Simulation summary

PBEsol predicts that trigonal TiMoSiC3 (P3m1) has a volume of 11.9 Å³/atom.
rMS-RPBEl gives monoclinic Ru4Ir3RhCo2 intermetallic (C2) (remark: doubtful: it includes the strain energy of another functional's geometry) a formation energy of 0.05 eV/atom.
PBEsol gives tetragonal chromium silicide Cr7Si (I4/mmm) a formation energy of -0.13 eV/atom.
mTASK predicts that monoclinic B2S2O9 (C2) (+1.5% biaxial strain in the (001) plane, other dimensions held) has an electron effective mass of 0.97 m_e.
r2SCAN gives orthorhombic NiPtAgCuGa4 (Pmm2) a density of 9.971 g/cm³, a mean distance to the nearest neighbour of 2.554 Å, a lattice constant a of 3.804 Å, a lattice constant b of 3.887 Å, a lattice constant c of 7.930 Å and a mean distance from the Ga site to its 12 nearest neighbours of 2.789 Å.
PBEsol gives Co3Ni3Cu2 (Pmn21) (+1.5% shear strain between [010] and [100]) a density of states within about 0.4 eV of the Fermi level of 1.148 states/eV per atom, a spin polarisation near the Fermi level of -65.33 %, a largest spin moment on one atom of 1.647 μB, an energy relative to the unstrained cell of 0.571 meV/atom and a shear stress of 1.149 GPa.
r²SCAN+SOC gives hexagonal MnAl6Pb2 intermetallic (P-62m) a magnetic moment of 0.12 μB/atom.
r2SCAN gives In3GaPAs3 (Cm) (-2% biaxial strain in the (001) plane) a lattice constant a of 13.67 Å, a lattice constant b of 4.120 Å, a lattice constant c of 7.386 Å, a density of 5.412 g/cm³, a mean distance to the nearest neighbour of 2.499 Å and a shortest distance from P to its first shell of neighbours of 2.393 Å.